With r2SCAN with semicore states, we obtain for an O atom (bonded to 1 Ga and 3 Zn at 1.85 to 2.12 Å) in amorphous InGaZnO4 quenched at 3 K/ps (quenched structure 7, no defects) (remark: such values missed their lab check; a learned potential made the glass) a ¹⁷O quadrupolar coupling constant C_Q of 1.47 MHz.